{"formula": "RuNbN2", "sg": "P4/mmm", "xc": "PBE", "density of electronic states g(E) within roughly 0.2 eV on either side of the Fermi level [states/eV per atom]": 0.534, "average band velocity magnitude at EF [10⁵ m/s]": 3.987}
{"formula": "InAl2BAs4", "sg": "P3m1", "xc": "TPSS", "density of electronic states g(E) within roughly 0.2 eV on either side of the Fermi level [states/eV per atom]": 0.051}
{"formula": "ScHfMn4", "sg": "F-43m, #216", "xc": "PBEsol", "density of electronic states g(E) within roughly 0.2 eV on either side of the Fermi level [states/eV per atom]": 1.216, "spin polarisation near the Fermi level [%]": 41.04, "largest single-site spin moment (m_max) [Bohr magnetons]": 0.497}
{"formula": "Nb2AsP", "sg": "Imm2", "case": "+0.75% uniaxial strain along [001]", "xc": "PBEsol", "remark": "doubtful", "density of electronic states g(E) within roughly 0.2 eV on either side of the Fermi level [states/eV per atom]": 0.177}
{"formula": "InB2Sb3", "sg": "Imm2, #44", "xc": "r2SCAN", "remark": "doubtful", "density of electronic states g(E) within roughly 0.2 eV on either side of the Fermi level [states/eV per atom]": 0.048}
{"formula": "RuCo3Ge2Si2", "sg": "Cm, #8", "case": "-3% biaxial strain in the (001) plane", "xc": "PBEsol", "density of electronic states g(E) within roughly 0.2 eV on either side of the Fermi level [states/eV per atom]": 0.564, "strain energy per atom [meV/atom]": 23.41, "average in-plane stress (tensile positive) [GPa]": -9.581}
{"formula": "CSi2", "sg": "P3m1, #156", "xc": "PBEsol", "density of electronic states g(E) within roughly 0.2 eV on either side of the Fermi level [states/eV per atom]": 0.202}
{"formula": "Pt3Cd3Sn2", "sg": "Pm, #6", "xc": "PBE", "density of electronic states g(E) within roughly 0.2 eV on either side of the Fermi level [states/eV per atom]": 0.329}
{"formula": "Tl2WCl6", "sg": "Fm-3m", "case": "on the lattice of Cs2WCl6", "xc": "r2SCAN", "density of electronic states g(E) within roughly 0.2 eV on either side of the Fermi level [states/eV per atom]": 1.293}
{"formula": "La2Au4AgPb", "sg": "R-3m, #166", "case": "-2% biaxial strain in the (10-10) plane", "xc": "PBE", "density of electronic states g(E) within roughly 0.2 eV on either side of the Fermi level [states/eV per atom]": 0.434, "strain energy per atom [meV/atom]": 3.079, "average in-plane stress (tensile positive) [GPa]": -1.031}
{"formula": "Co2Pt3Ni3", "sg": "Pmmm, #47", "xc": "PBE", "density of electronic states g(E) within roughly 0.2 eV on either side of the Fermi level [states/eV per atom]": 1.352, "spin polarisation near the Fermi level [%]": -64.71, "largest single-site spin moment (m_max) [Bohr magnetons]": 1.829}
{"formula": "Zn3Sb2", "sg": "Pn-3m, #224", "xc": "r2SCAN", "remark": "doubtful", "density of electronic states g(E) within roughly 0.2 eV on either side of the Fermi level [states/eV per atom]": 0.192}
{"formula": "B2 TiRu", "case": "-1.6% biaxial strain in the (001) plane", "xc": "r2SCAN", "density of electronic states g(E) within roughly 0.2 eV on either side of the Fermi level [states/eV per atom]": 0.228, "average band velocity magnitude at EF [10⁵ m/s]": 7.591, "strain energy per atom [meV/atom]": 13.11, "average in-plane stress (tensile positive) [GPa]": -8.572}
{"formula": "WGe2", "sg": "P6_222, #180", "xc": "PBEsol", "density of electronic states g(E) within roughly 0.2 eV on either side of the Fermi level [states/eV per atom]": 0.296, "Hill shear modulus [GPa]": 106.0, "modulus of elasticity (Hill average) [GPa]": 268.0, "C11 [GPa]": 316.3, "C12 [GPa]": 88.56, "C13 [GPa]": 135.0}
{"formula": "D03 Fe3Al", "case": "at 12 GPa", "xc": "LDA", "density of electronic states g(E) within roughly 0.2 eV on either side of the Fermi level [states/eV per atom]": 1.311, "average band velocity magnitude at EF [10⁵ m/s]": 1.709, "spin polarisation near the Fermi level [%]": 20.85, "largest single-site spin moment (m_max) [Bohr magnetons]": 2.123, "observed": "Fe3Al (Fm-3m) at ambient pressure: ordered moment 1.46 μB (for Fe, Fe II site, average)"}
{"formula": "beta′-AgZn", "case": "+1.5% uniaxial strain along [110]", "xc": "PBEsol", "density of electronic states g(E) within roughly 0.2 eV on either side of the Fermi level [states/eV per atom]": 0.243, "average band velocity magnitude at EF [10⁵ m/s]": 14.17}